1. tetragonal Sn2Ti6O in I4/mmm, tetragonal: r2SCAN density 6.16 g/cm³, energy above competing phases 63 meV/atom, cohesive energy 5.04 eV/atom, states at Fermi level 0.70 per eV per atom
2. monoclinic Cu2SiTeSe2 in Cc, monoclinic: r2SCAN+rVV10 density 5.52 g/cm³, energy above competing phases 20 meV/atom, cohesive energy 3.76 eV/atom
3. hexagonal TiAs in P63/mmc, hexagonal: r2SCAN density 5.89 g/cm³, energy above competing phases 44 meV/atom, cohesive energy 4.79 eV/atom, states at Fermi level 0.70 per eV per atom
4. hexagonal MoTi2C2O2 in P63/mmc, hexagonal: r2SCAN density 5.34 g/cm³, energy above competing phases 86 meV/atom, cohesive energy 6.83 eV/atom
5. Ag6SiO4(SO4) in I41/amd: r2SCAN density 6.39 g/cm³, energy above competing phases -21 meV/atom, cohesive energy 4.05 eV/atom
6. monoclinic TiZr2Hf2C4N in C2/m, monoclinic: r2SCAN density 8.89 g/cm³, energy above competing phases 47 meV/atom, cohesive energy 7.61 eV/atom, states at Fermi level 0.17 per eV per atom
7. orthorhombic GaCu2CoSb2 in I212121, orthorhombic: r2SCAN+rVV10 density 8.12 g/cm³, energy above competing phases 165 meV/atom, cohesive energy 3.62 eV/atom, states at Fermi level 0.48 per eV per atom
8. LiMg3Cu4Sb4 in P-43m: r2SCAN density 5.89 g/cm³, energy above competing phases -25 meV/atom, cohesive energy 3.07 eV/atom, states at Fermi level 0.15 per eV per atom
9. tetragonal CuBi2O6 in I4/m, tetragonal: r2SCAN density 6.61 g/cm³, energy above competing phases 165 meV/atom, cohesive energy 3.59 eV/atom
10. triclinic Mo6AcLiSe6S2 in P-1, triclinic: r2SCAN+rVV10 density 6.93 g/cm³, energy above competing phases 4 meV/atom, cohesive energy 4.99 eV/atom
11. Zn3AsTe2 in Cc: r2SCAN density 5.58 g/cm³, energy above competing phases 100 meV/atom, cohesive energy 2.32 eV/atom, states at Fermi level 0.41 per eV per atom
12. triclinic Cs2S3O10 in P-1, triclinic: r2SCAN+rVV10 density 3.36 g/cm³, energy above competing phases 0 meV/atom, cohesive energy 4.31 eV/atom
13. orthorhombic HfScN in Cmmm, orthorhombic: r2SCAN density 8.51 g/cm³, energy above competing phases 142 meV/atom, cohesive energy 6.38 eV/atom, states at Fermi level 0.53 per eV per atom
14. cubic AlWRu2 in Fm-3m, cubic, NM calculation: r2SCAN density 12.15 g/cm³, cohesive energy 6.39 eV/atom, states at Fermi level 1.177 per eV per atom
15. rhombohedral AlNiLiBr6 in R3, rhombohedral: r2SCAN density 4.11 g/cm³, energy above competing phases 26 meV/atom, cohesive energy 3.16 eV/atom
16. rhombohedral Pt2Si3 in R3m, rhombohedral: r2SCAN density 9.92 g/cm³, cohesive energy 5.42 eV/atom, states at Fermi level 0.358 per eV per atom